Compound	System	Theory	Remark	Result
amorphous HfO2 with 6.7 OH per nm²	reaction O-H* + ZrCp(NMe2)3 → O-Zr(C5H5)(NMe2)2* + HNMe2 (ZrCp(NMe2)3 = (cyclopentadienyl)tris(dimethylamido)zirconium) at a full inhibitor layer of (dimethylamino)trimethylsilane (bound by SiMe3(NMe2) + H* → SiC3H9* + C2H7N; 2.5 per nm²), 1.19 nm² cell	optB88-vdW//r²SCAN+rVV10	not checked against measurements; a surface atom is drawn up, over an unknown barrier; one patch of a glass that a learned potential made	ΔE_rxn (separated reactants → adsorbed products) 0.00 eV
disordered RuO2 layer on Ru(0001), with 3.8 OH per nm² (a model of ruthenium's native oxide)	reaction MoO2Br2 → MoO2Br* + Br*, cell footprint 1.57 nm², gas pressure set to 10 Pa	transition-state theory on optB88-vdW//r²SCAN+rVV10	r2SCAN+rVV10 missed its lab check on sticking probabilities; includes a change of the surface's moments; its electronic state is in doubt; one patch of a glass that a learned potential made; the adsorbed molecule has a nearly broken bond; the product can fall back, so it assumes a further step that takes 1 s; the product may have a lower form; the saddle may be that of another motion; with estimated vibrations	log10 of the net turnover frequency in s⁻¹ at 150 °C, neglecting competing reactions -9.7; log10 of the net turnover frequency in s⁻¹ at 250 °C, neglecting competing reactions -7.8; log10 of the net turnover frequency in s⁻¹ at 350 °C, neglecting competing reactions -6.6; log10 of the net turnover frequency in s⁻¹ at 450 °C, neglecting competing reactions -7.1
Si(100)-2×1 fully covered by H–Si–Si–OH dimers with the same orientation along the row	tricarbonyl(trimethylenemethane)ruthenium adsorbed on a full inhibitor layer of (dimethylamino)trimethylsilane (bound by SiMe3(NMe2) + H* → SiC3H9* + C2H7N; 3.4 per nm²), less one molecule per cell,, 1.18 nm² supercell	optB88-vdW//r²SCAN+rVV10	not checked against measurements	energy of molecular adsorption, with negative values meaning bound -0.97 eV
bare Pt(111)	tetrakis(dimethylamido)hafnium adsorbed on a full inhibitor layer of butylphosphonic acid (bound by BuPO3H2 → PC4H10O3* + ½ H2; 4.8 per nm²), less one molecule per cell,, 1.67 nm² cell, gas at 10 Pa	transition-state theory on r²SCAN+rVV10	not checked against measurements; the reference layer relaxed to a lower form; with estimated vibrations	log₁₀ of the equilibrium fractional surface coverage of the undissociated molecule at 250 °C, reactions excluded -5.7
bare Cu(111) slab	reaction RuCpEt(CO)2 → Ru(C5H5)Et(CO)* + CO* (RuCpEt(CO)2 = dicarbonyl(cyclopentadienyl)(ethyl)ruthenium) at a full inhibitor layer of butanethiol (bound by BuSH → C4H9S* + ½ H2; 6.1 per nm²), less one molecule per cell,, cell footprint 1.48 nm², gas pressure set to 10 Pa	transition-state theory on r²SCAN+rVV10	not checked against measurements; with estimated vibrations	Arrhenius activation energy of the reaction from the adsorbed state at 250 °C 2.65 eV; log10 of the frequency factor for reaction of the adsorbed molecule in s⁻¹ at 250 °C 12.2; base-10 logarithm of the unimolecular rate constant from the adsorbed state in s⁻¹ at 250 °C -13.3; log10 of the backward rate constant (s⁻¹) at 250 °C 10.6; log10 of the forward rate per site in s⁻¹ at 250 °C, ignoring the reverse reaction -23.1
bare TiN(100) slab	reaction C6H13S* + H2 → HexSH + H* at a full inhibitor layer of hexanethiol (bound by HexSH → C6H13S* + ½ H2; 5.6 per nm²), 1.78 nm² supercell	RPBE//r²SCAN+rVV10	r2SCAN+rVV10 missed its lab check on layers' densities and losses	ΔE_rxn (separated reactants → adsorbed products) 1.23 eV; ΔE, separated reactants → separated products -0.67 eV; desorption energy of the gaseous by-product -1.90 eV
bare Rh(111) slab	reaction MoCl5 → MoCl4* + Cl* at a full inhibitor layer of butanethiol (bound by BuSH → C4H9S* + ½ H2; 7.0 per nm²), 0.99 nm² supercell	optB88-vdW//r²SCAN+rVV10	not checked against measurements; a structure isn't fully relaxed; a surface atom is drawn up, over an unknown barrier; from a constrained structure, not a true saddle; its electronic state is in doubt; r2SCAN+rVV10's magnetism here may be an artefact	transition-state energy relative to the separated reactants 3.63 eV; ETS(inhibited) − ETS(uninhibited), each at its best site 7.71 eV
bare W(110) slab	trichloro(cyclopentadienyl)hafnium adsorbed on a full inhibitor layer of butanethiol (bound by BuSH → C4H9S* + ½ H2; 6.1 per nm²), less one molecule per cell,, 1.48 nm² supercell	optB88-vdW//r²SCAN+rVV10	not checked against measurements; the reference layer relaxed to a lower form	energy of molecular adsorption, with negative values meaning bound -0.66 eV
(0001) face of 4H-SiC with a single hydrogen atom on every outermost silicon	reaction Si-H* + HfCp(NMe2)3 → Si-NMe2* + HfH(C5H5)(NMe2)2 (HfCp(NMe2)3 = (cyclopentadienyl)tris(dimethylamido)hafnium), 0.98 nm² supercell	rev-vdW-DF2//r²SCAN+rVV10	r2SCAN+rVV10 missed its lab check on barriers; on the hexagonally stacked one of this polytype's two terraces	surface reaction barrier starting from the adsorbed state 2.88 eV; transition-state energy relative to the separated reactants 2.30 eV
a-MoO3 surface (4.1 OH nm⁻²) representing the native oxide of molybdenum	reaction Ru(EtCp)2 → C14H17Ru* + H* (by C-H scission, and then H2O leaves to the gas; Ru(EtCp)2 = bis(ethylcyclopentadienyl)ruthenium) at a full inhibitor layer of 3-hexyne (bound by hexyne + H* → C6H11*; 2.7 per nm²), less one molecule per cell,, 1.46 nm² supercell	rev-vdW-DF2//r²SCAN+rVV10	not checked against measurements; from a constrained structure, not a true saddle; its electronic state is in doubt; one patch of a glass that a learned potential made	transition-state energy relative to the separated reactants 0.58 eV; surface reaction barrier starting from the adsorbed state 1.31 eV; ETS(inhibited) − ETS(uninhibited), each at its best site 0.32 eV
amorphous SiO2 with 4.1 OH per nm²	reaction O-H* + Ru(tmm)(CO)3 → O-Ru(CO)3(tmm·H)* (Ru(tmm)(CO)3 = tricarbonyl(trimethylenemethane)ruthenium) at a full inhibitor layer of (dimethylamino)dimethyl(3,3,3-trifluoropropyl)silane (bound by SiMe2(C2H4CF3)(NMe2) + H* → SiC5H10F3* + C2H7N; 2.1 per nm²), 1.45 nm² cell	optB88-vdW//r²SCAN+rVV10	not checked against measurements; one patch of a glass that a learned potential made; the slab has a lower form	ΔE_rxn (separated reactants → adsorbed products) -0.17 eV
bare Ru(0001) slab	imidazole adsorbed, 1.01 nm² supercell	RPBE//r²SCAN+rVV10	not checked against measurements	energy of molecular adsorption, with negative values meaning bound -0.22 eV
bare Co(0001)	reaction C2H5O* + H2O → EtOH + OH* at a full inhibitor layer of ethanol (bound by EtOH → C2H5O* + ½ H2; 5.4 per nm²), 1.47 nm² cell	RPBE//r²SCAN+rVV10	r2SCAN+rVV10 missed its lab check on layers' densities and losses; the top comes before the co-reactant splits	transition-state energy relative to the separated reactants 0.85 eV
Ge(100)-2×1:H, with a single H on every dimer atom	Mo(CO)6 adsorbed, 1.28 nm² supercell	transition-state theory on ωB97M-V//r²SCAN+rVV10	not checked against measurements	log10 k_des (k_des in s⁻¹) for desorption of the intact molecule at 150 °C 11.6; log10 k_des (k_des in s⁻¹) for desorption of the intact molecule at 250 °C 12.6
bare NiAl(110) slab	reaction MoO2Cl2 → MoOCl2* + O* at a full inhibitor layer of butanethiol (bound by BuSH → C4H9S* + ½ H2; 6.5 per nm²), less one molecule per cell,, cell footprint 0.92 nm², gas pressure set to 10 Pa	transition-state theory on r²SCAN+rVV10	not checked against measurements; from a constrained structure, not a true saddle; the adsorbed precursor is ionized, so this holds only at about one per cell; the inhibitors move aside, over an unknown barrier; the rate leaves out the wait in a deeper state, so may be far too fast; the reference layer relaxed to a lower form; the top may be a constrained point on the way into the layer; with estimated vibrations	log10 of the frequency factor for reaction of the adsorbed molecule in s⁻¹ at 400 °C 12.2; base-10 logarithm of the unimolecular rate constant from the adsorbed state in s⁻¹ at 400 °C 5.6
wurtzite CoO(0001) with 5.7 bridging OH per nm² (a model of cobalt's native oxide)	reaction O-H* + Ru(tmm)(CO)3 → O-Ru(CO)3(tmm·H)* (Ru(tmm)(CO)3 = tricarbonyl(trimethylenemethane)ruthenium) at a full inhibitor layer of (dimethylamino)trimethylsilane (bound by SiMe3(NMe2) + H* → SiC3H9* + C2H7N; 2.8 per nm²), 1.40 nm² cell	r²SCAN+rVV10	not checked against measurements; from a constrained structure, not a true saddle	transition-state energy relative to the separated reactants 4.22 eV; surface reaction barrier starting from the adsorbed state 4.60 eV; ETS(inhibited) − ETS(uninhibited), each at its best site 4.02 eV
amorphous Al2O3 with 7.2×10¹⁴ OH/cm²	reaction MoF6 → MoF5* + F* at a full inhibitor layer of butylphosphonic acid (bound by BuPO3H2 + OH* → PC4H10O3* + H2O; 5.4 per nm²), cell footprint 1.11 nm², gas pressure set to 10 Pa	transition-state theory on optB88-vdW//r²SCAN+rVV10	not checked against measurements; from a constrained structure, not a true saddle; one patch of a glass that a learned potential made; the final products' energy is unknown; the reference layer relaxed to a lower form; the slab has a lower form; with estimated vibrations	log10 of the net turnover frequency in s⁻¹ at 250 °C, neglecting competing reactions -54.5; log10 of the net turnover frequency in s⁻¹ at 400 °C, neglecting competing reactions -42.6; log10 of the net turnover frequency in s⁻¹ at 550 °C, neglecting competing reactions -35.1
amorphous TiO2 with 4.1×10¹⁴ OH/cm²	Mo(C6H6)2 adsorbed, 1.46 nm² supercell	rev-vdW-DF2//r²SCAN+rVV10	not checked against measurements; a structure isn't fully relaxed; an electron probably moves on adsorption; one patch of a glass that a learned potential made; the adsorbed molecule is an ion	energy of molecular adsorption, with negative values meaning bound -1.20 eV
amorphous WO3, OH coverage 4.1 nm⁻² (native WOx model)	tetrakis(dimethylamido)hafnium adsorbed on a full inhibitor layer of 3-hexyne (bound by hexyne + H* → C6H11*; 2.7 per nm²), less one molecule per cell,, 1.46 nm² supercell	optB88-vdW//r²SCAN+rVV10	not checked against measurements; one patch of a glass that a learned potential made	energy of molecular adsorption, with negative values meaning bound -1.29 eV
Cu2O(100) with 5.6 bridging OH per nm² (a model of copper's native oxide), carrying the product of O-H* + Mo(MeCp)(CO)2(NO) → O-Mo(CO)2(NO)* + MeCpH	reaction Mo(CO)2(NO)* + H2 → Mo(CO)(NO)(H2)* + CO, 1.43 nm² cell	r²SCAN+rVV10	not checked against measurements; a higher saddle may lie on the way; the reference surface relaxed to a lower form; the surface rearranged as it relaxed	transition-state energy relative to the separated reactants 1.29 eV
OH/H-terminated Si0.5Ge0.5(100) (Si-OH and Ge-H on every dimer, alternating from side to side along the row)	reaction O-H* + RuO4 → O-RuO3(OH)*, 1.22 nm² supercell	rev-vdW-DF2//r²SCAN+rVV10	r2SCAN+rVV10 missed its lab check on barriers; a lower path may exist; a lower, reacted state exists; an electron probably moves on adsorption; one random arrangement of the alloy	surface reaction barrier starting from the adsorbed state 0.48 eV
bare Mo(110) slab	(cyclopentadienyl)indium adsorbed on a full inhibitor layer of (dimethylamino)trimethylsilane (bound by SiMe3(NMe2) → SiC5H14N* + ½ H2; 2.0 per nm²), less one molecule per cell,, 1.54 nm² supercell	rev-vdW-DF2//r²SCAN+rVV10	not checked against measurements	energy of molecular adsorption, with negative values meaning bound -2.08 eV
bare Ir(111)	reaction HfCp(NMe2)3 → C11H22HfN3* + H* (by C-H scission; HfCp(NMe2)3 = (cyclopentadienyl)tris(dimethylamido)hafnium), 1.02 nm² cell, gas at 10 Pa	transition-state theory on r²SCAN+rVV10	this method missed its lab check on sticking probabilities; crowded by its periodic images; the adsorbed molecule has a nearly broken bond	Arrhenius activation energy of the reaction from the adsorbed state at 250 °C 0.93 eV; log10 of the frequency factor for reaction of the adsorbed molecule in s⁻¹ at 250 °C 13.4; base-10 logarithm of the unimolecular rate constant from the adsorbed state in s⁻¹ at 250 °C 4.4
GaN(0001), with OH on three in four of the top Ga atoms and H2O on the rest	reaction O-H* + HfCl4 → O-HfCl3* + HCl, 1.05 nm² cell	HSE06-D3(BJ)//r²SCAN+rVV10	not checked against measurements; other bonds change too; the polar slab has an unscreened field; the slab has a lower form	ΔE_rxn (separated reactants → adsorbed products) -2.23 eV; ΔE, separated reactants → separated products -1.88 eV; desorption energy of the gaseous by-product 0.35 eV
bare C54 TiSi2(001) surface	reaction Hf(NMe2)4 → C8H23HfN4* + H* (by C-H scission; Hf(NMe2)4 = tetrakis(dimethylamido)hafnium) at a full inhibitor layer of bis(dimethylamino)dimethylsilane (bound by SiMe2(NMe2)2 → SiC4H12N* + C2H6N*; 1.3 per nm²), cell footprint 1.57 nm², gas pressure set to 10 Pa	transition-state theory on optB88-vdW//r²SCAN+rVV10	not checked against measurements; the slab has a lower form; with estimated vibrations	base-10 logarithm of the unimolecular rate constant from the adsorbed state in s⁻¹ at 250 °C -5.6; log10 of the reactive sticking coefficient at 250 °C -17.3